DFT results

With DFT (r2SCAN), we obtain for tetragonal NaMn$_{2}$AlO$_{4}$ in I$\bar{4}$2m a calculated minimum direct energy gap of 2.01 eV.

Calculations on cubic rubidium trichloromanganate with r2SCAN+U yield a calculated minimum direct energy gap of 4.85 eV.

Calculations on rhombohedral K$_{3}$MoO$_{4}$F in R3m with hybrid DFT (HSE06) yield a calculated minimum direct energy gap of 6.18 eV.

As measured, BeAl2O4 (Pnma) has a band gap of 9.0 eV (approximate value). With hybrid DFT (HSE06), we obtain for cubic beryllium aluminum oxide (BeAl$_{2}$O$_{4}$) in Fd$\bar{3}$m a calculated minimum direct energy gap of 8.64 eV.

Measurements on BaAl2O4 (P63) find a band gap of 5.8 eV (approximate). With hybrid DFT (HSE06), we obtain for hexagonal barium monoaluminate (BaAl$_{2}$O$_{4}$) in P6$_{3}$22 a calculated minimum direct energy gap of 5.77 eV.

With DFT (r2SCAN), we obtain for tetragonal La$_{2}$NiO$_{4}$ in I4/mmm a calculated minimum direct energy gap of 1.47 eV.

Calculations on tetragonal CsSrP in P4/nmm with hybrid DFT (HSE06) yield a calculated minimum direct energy gap of 2.05 eV.

Calculations on orthorhombic CrVO$_{3}$ in Cmcm with r2SCAN+U yield a calculated minimum direct energy gap of 0.57 eV.

With hybrid DFT (HSE06), we obtain for tetragonal SrGeO$_{4}$H$_{2}$ in I$\bar{4}$2d a calculated minimum direct energy gap of 6.24 eV.

Calculations on CaZn(CO3)2 in R-3 with hybrid DFT (HSE06) yield a calculated minimum direct energy gap of 7.12 eV.

With hybrid DFT (HSE06), we obtain for tetragonal Li$_{2}$BaCl$_{4}$ in I422 a calculated minimum direct energy gap of 6.61 eV.

With hybrid DFT (HSE06), we obtain for CsLiCl2 in P4/nmm a calculated minimum direct energy gap of 6.72 eV.